Simulation summary

Task: estimate the HSE06 result for O on N's site with added H near the interface of Al2O3 on GaN(0001) (interface 2 (Al<sub>2</sub>O<sub>3</sub> on N-polar GaN(000-1)), 6.2 Å into the GaN) (remark: one site in one model; shallow levels aren't counted; the passivant doesn't stay bonded at the defect).
Answer: stable charge with the Fermi level at the VBM of GaN 2 e and stable charge with the Fermi level at the CBM of GaN 0.00 e